Calculated properties

According to r²SCAN, NiCu (Cm) has an elastic modulus c46 of 8.5 GPa.